DFT results

compound; case; theory; remark; result
bare Si(111), with adatoms and rest atoms (2×2); "surface Si atom (bonded to 3 Si, and to Cl of the adsorbate; 0.3 Å above the adsorbate-free surface's top heavy atom) beside reacted BCl3 (split into BCl2 (on Si) and Cl (on Si)), coverage 0.65 per nm²"; HSE06 ΔSCF on r2SCAN+rVV10 geometries; "its lab check passed, but had no case like this; the real surface's full reconstruction is left out; other products may be lower"; "Si 2p3/2 core ionization energy (relative to the vacuum level of the surface with no adsorbate, calibrated using one experimental peak) 105.35 eV; ΔBE(Si 2p3/2) vs. the substrate peak 1.24 eV"
bare NiSi(010), in the setting Pnma, whose b is the shortest axis; "surface Si atom (bonded to 6 Ni and Si, and to Hf of the adsorbate; 1.4 Å below the adsorbate-free surface's top heavy atom) beside intact adsorbed HfI4, coverage 0.89 per nm²"; RPBE ΔSCF on r2SCAN+rVV10 geometries; "its lab check passed, but had no case like this; the thin slab distorts; the surface is metastable, as it has a lower form; partly dissociated, with a bond stretched by over 18%; at best metastable, as a reacted form is lower"; "Si 2p3/2 core-level binding energy (CLBE, Fermi-level reference, aligned to one measured peak) 99.67 eV; ΔBE(Si 2p3/2) vs. the substrate peak -0.01 eV"
α-cristobalite SiO2 (101) with a trimethylsiloxy grafting density of 2.4 nm⁻² and a surface OH density of 2.4 nm⁻²; "surface Si atom (bonded to O and 2 C, and to F of the adsorbate; 1.4 Å below the adsorbate-free surface's top heavy atom) beside reacted SF4 (split into CH3F3S (with CH3 from the slab, with no bond to the surface) and F (on Si)), surface concentration Γ = 0.61 nm⁻²"; HSE06 ΔSCF on r2SCAN+rVV10 geometries; "its lab check passed, but had no case like this; one of several forms of this termination; other products may be lower"; "Si 2p3/2 core ionization energy (relative to the vacuum level of the surface with no adsorbate, calibrated using one experimental peak) 106.84 eV; ΔBE(Si 2p3/2) vs. the substrate peak -1.03 eV"
p(2×2) asymmetric-dimer phase of clean Si0.5Ge0.5(100); "surface Si atom (bonded to 2 Si and Ge, and to C of the adsorbate; 0.4 Å below the adsorbate-free surface's top heavy atom) beside reacted Pt(MeCp)Me3 (split into C8H13Pt (on Ge and Si) and CH3 (on Si)), surface concentration Γ = 0.82 nm⁻²"; r2SCAN ΔSCF on r2SCAN+rVV10 geometries; "its lab check passed, but had no case like this; one random arrangement of the alloy; other products may be lower"; "Si 2p3/2 core ionization energy (relative to the vacuum level of the surface with no adsorbate, calibrated using one experimental peak) 104.07 eV; ΔBE(Si 2p3/2) vs. the substrate peak -0.14 eV; ΔBE_initial(Si 2p3/2) vs. substrate peak -0.31 eV; core-hole screening contribution to the Si 2p3/2 BE shift relative to the substrate signal 0.17 eV"
bare Ru(0001); Si atom (bonded to 4 Br) of intact adsorbed SiBr4, coverage 0.99 per nm²; RPBE ΔSCF on r2SCAN+rVV10 geometries; "its lab check passed, but had no case like this; at best metastable, as a reacted form is lower"; Si 2p3/2 core-level binding energy (CLBE, Fermi-level reference, aligned to one measured peak) 101.56 eV
β-Si3N4(0001) termination carrying 6.0 NH2 + 6.0 NH per nm²; "Si atom (in I3Si; bonded to 3 I, and to N of the surface) of the adsorbed product of the step N-H* + SiI4 → N-SiI3* + HI, surface concentration Γ = 0.67 nm⁻²"; r2SCAN ΔSCF on r2SCAN+rVV10 geometries; "its lab check passed, but had no case like this; the product may have lower forms"; "Si 2p3/2 core ionization energy (relative to the vacuum level of the surface with no adsorbate, calibrated using one experimental peak) 106.64 eV; ΔBE(Si 2p3/2) vs. the substrate peak 1.97 eV; ΔBE_initial(Si 2p3/2) vs. substrate peak 2.39 eV; core-hole screening contribution to the Si 2p3/2 BE shift relative to the substrate signal -0.42 eV"
clean c-TaN(100) with a distorted structure; Si atom (bonded to 4 Cl, and to Ta of the surface) of intact adsorbed SiCl4, surface concentration Γ = 0.65 nm⁻²; PBEsol ΔSCF on r2SCAN+rVV10 geometries; "its lab check passed, but had no case like this; the thin slab distorts; the surface is metastable, as it has a lower form; partly dissociated, with a bond stretched by over 18%; the slab is probably too thin, so it may be 0.4 eV off; at best metastable, as a reacted form is lower"; Si 2p3/2 core-level binding energy (CLBE, Fermi-level reference, aligned to one measured peak) 101.80 eV
clean anatase TiO2(101); "Si atom (in ClH2Si; bonded to 2 H and Cl, and to O of the surface) of reacted SiH2Cl2 (split into ClH2Si (on O and Ti) and Cl (on Ti)), surface concentration Γ = 0.86 nm⁻²"; r2SCAN ΔSCF on r2SCAN+rVV10 geometries; "its lab check passed, but had no case like this; other products may be lower"; Si 2p3/2 core ionization energy (relative to the vacuum level of the surface with no adsorbate, calibrated using one experimental peak) 107.24 eV
pristine (-111) facet of m-ZrO2; Si atom (bonded to H and 3 Cl, and to O of the surface) of intact adsorbed SiHCl3, surface concentration Γ = 0.75 nm⁻²; PBEsol ΔSCF on r2SCAN+rVV10 geometries; "its lab check passed, but had no case like this; at best metastable, as a reacted form is lower"; Si 2p3/2 core ionization energy (relative to the vacuum level of the surface with no adsorbate, calibrated using one experimental peak) 107.81 eV
bare (10-10) face of AlN; "Si atom (in SiH3; bonded to 3 H, and to N of the surface) of the adsorbed product of the step SiH3(NiPr2) → SiH3* + NiPr2*, surface concentration Γ = 1.08 nm⁻²"; PBEsol ΔSCF on r2SCAN+rVV10 geometries; "its lab check passed, but had no case like this; the product may have lower forms"; Si 2p3/2 core ionization energy (relative to the vacuum level of the surface with no adsorbate, calibrated using one experimental peak) 106.18 eV
clean (001)-oriented C54 TiSi2 surface; "Si atom (in Br2Si; bonded to 2 Br, and to 2 Si and 2 Ti of the surface) of reacted SiBr4 (split into Br2Si (on Si and Ti) and 2 × Br (on Ti)), surface concentration Γ = 0.64 nm⁻²"; RPBE ΔSCF on r2SCAN+rVV10 geometries; "its lab check passed, but had no case like this; the thin slab distorts; the surface is metastable, as it has a lower form; other products may be lower"; "Si 2p3/2 core-level binding energy (CLBE, Fermi-level reference, aligned to one measured peak) 100.13 eV; ΔBE(Si 2p3/2) vs. the substrate peak 1.05 eV"
diamond(111) with a full monolayer of H, one on each top C; "Si atom (in C3H9Si; bonded to 3 C, and to C of the surface) of the adsorbed product of the step C-H* + SiMe3(NMe2) → C-SiMe3* + HNMe2, surface concentration Γ = 1.14 nm⁻²"; HSE06 ΔSCF on r2SCAN+rVV10 geometries; "its lab check passed, but had no case like this; the product may have lower forms"; Si 2p3/2 core ionization energy (relative to the vacuum level of the surface with no adsorbate, calibrated using one experimental peak) 104.50 eV
hydroxylated hexagonal La2O3(0001) (10.0 OH/nm²); "Si atom (in Cl2HSi; bonded to H and 2 Cl, and to O of the surface) of reacted SiHCl3 (split into Cl2HSi (on O) and Cl (on La)), surface concentration Γ = 0.83 nm⁻²"; r2SCAN ΔSCF on r2SCAN+rVV10 geometries; "its lab check passed, but had no case like this; one of several forms of this termination; the surface is metastable, as it has a lower form; other products may be lower; a little less sure, as it converged slowly"; Si 2p3/2 core ionization energy (relative to the vacuum level of the surface with no adsorbate, calibrated using one experimental peak) 106.40 eV
bare Mo(110); Si atom (bonded to 3 O and C) of intact adsorbed SiPh(OMe)3, coverage 0.65 per nm²; RPBE ΔSCF on r2SCAN+rVV10 geometries; its lab check passed, but had no case like this; Si 2p3/2 core-level binding energy (CLBE, Fermi-level reference, aligned to one measured peak) 102.40 eV
clean Co(0001); "Si atom (in C3H9Si; bonded to 3 C, and to 3 Co of the surface) of the adsorbed product of the step SiHMe3 → SiMe3* + H*, surface concentration Γ = 1.19 nm⁻²"; RPBE ΔSCF on r2SCAN+rVV10 geometries; "its lab check passed, but had no case like this; the product may have lower forms"; Si 2p3/2 core-level binding energy (CLBE, Fermi-level reference, aligned to one measured peak) 99.50 eV
bare MgO(100); Si atom (bonded to 2 H and 2 N, and to O of the surface) of intact adsorbed SiH2(NHtBu)2, coverage 0.71 per nm²; HSE06 ΔSCF on r2SCAN+rVV10 geometries; its lab check passed, but had no case like this; Si 2p3/2 core ionization energy (relative to the vacuum level of the surface with no adsorbate, calibrated using one experimental peak) 105.52 eV
(001)-oriented monoclinic HfO2 after surface hydroxylation (7.6 × 10¹⁴ OH/cm² in bridging sites); "Si atom (in Cl5Si2; bonded to 3 Cl and Si) of the adsorbed product of the step O-H* + Si2Cl6 → O-Si(SiCl3)Cl2* + HCl (SiCl3 = trichlorosilyl), surface concentration Γ = 0.95 nm⁻²"; r2SCAN ΔSCF on r2SCAN+rVV10 geometries; "its lab check passed, but had no case like this; the product may have lower forms"; Si 2p3/2 core ionization energy (relative to the vacuum level of the surface with no adsorbate, calibrated using one experimental peak) 107.09 eV
clean α-Al2O3(0001); "Si atom (in C2H6ClSi; bonded to 2 C and Cl, and to O of the surface) of reacted SiMe2Cl2 (split into C2H6ClSi (on O) and Cl (on Al)), surface concentration Γ = 0.73 nm⁻²"; HSE06 ΔSCF on r2SCAN+rVV10 geometries; "its lab check passed, but had no case like this; other products may be lower"; Si 2p3/2 core ionization energy (relative to the vacuum level of the surface with no adsorbate, calibrated using one experimental peak) 106.86 eV
hydroxylated cubic bixbyite In2O3(111) (3.4 bridging OH/nm²); "Si atom (in C4H12NSi; bonded to 2 H and N, and to O of the surface) of the adsorbed product of the step O-H* + SiH2(NEt2)2 → O-SiH2(NEt2)* + HNEt2, surface concentration Γ = 0.56 nm⁻²"; r2SCAN ΔSCF on r2SCAN+rVV10 geometries; "its lab check passed, but had no case like this; the product may have lower forms"; Si 2p3/2 core ionization energy (relative to the vacuum level of the surface with no adsorbate, calibrated using one experimental peak) 105.24 eV
hydroxylated wurtzite ZnO(0001) surface with 5.6 OH per nm² in bridge sites; "Si atom (in SiH3; bonded to 3 H, and to O of the surface) of reacted SiH4 (split into SiH3 (on O) and H (on Zn)), surface concentration Γ = 0.92 nm⁻²"; r2SCAN ΔSCF on r2SCAN+rVV10 geometries; "its lab check passed, but had no case like this; the slab has an unscreened polarization field; the slab's own field lowers the top's lines by roughly 0.2 eV against the substrate's; other products may be lower"; Si 2p3/2 core ionization energy (relative to the vacuum level of the surface with no adsorbate, calibrated using one experimental peak) 103.88 eV
clean Cu(100); "Si atom (in Cl2HSi; bonded to H and 2 Cl, and to 4 Cu of the surface) of reacted SiHCl3 (split into Cl2HSi (on Cu) and Cl (on Cu)), surface concentration Γ = 0.99 nm⁻²"; RPBE ΔSCF on r2SCAN+rVV10 geometries; "its lab check passed, but had no case like this; other products may be lower"; Si 2p3/2 core-level binding energy (CLBE, Fermi-level reference, aligned to one measured peak) 100.97 eV
am-InGaZnO4 with a surface OH concentration of 6.9 per nm²; "Si atom (in C4H11O3Si; bonded to 3 O, and to O of the surface) of the adsorbed product of the step O-Si(OEt)3* + H2O → O-Si(OH)(OEt)2* + EtOH (earlier: Si(OEt)4 binds at O-H and loses OEt as EtOH), surface concentration Γ = 0.86 nm⁻²"; HSE06 ΔSCF on r2SCAN+rVV10 geometries; "its lab check passed, but had no case like this; one small patch, and a learned potential made the glass; the surface is metastable, as it has a lower form; the product may have lower forms"; Si 2p3/2 core ionization energy (relative to the vacuum level of the surface with no adsorbate, calibrated using one experimental peak) 106.49 eV
Ge(111) slab with every first-layer Ge singly terminated by H; "Si atom (in C3H9Si; bonded to 3 C, and to Ge of the surface) of the adsorbed product of the step Ge-H* + SiMe3(NMe2) → Ge-SiMe3* + HNMe2, surface concentration Γ = 0.80 nm⁻²"; r2SCAN ΔSCF on r2SCAN+rVV10 geometries; "its lab check passed, but had no case like this; the product may have lower forms"; Si 2p3/2 core ionization energy (relative to the vacuum level of the surface with no adsorbate, calibrated using one experimental peak) 104.55 eV
clean Au(111); "Si atom (in SiH3; bonded to 3 H, and to Au of the surface) of the adsorbed product of the step SiH4 → SiH3* + H*, surface concentration Γ = 0.86 nm⁻²"; r2SCAN ΔSCF on r2SCAN+rVV10 geometries; "its lab check passed, but had no case like this; the real surface's full reconstruction is left out; the product may have lower forms"; Si 2p3/2 core-level binding energy (CLBE, Fermi-level reference, aligned to one measured peak) 99.24 eV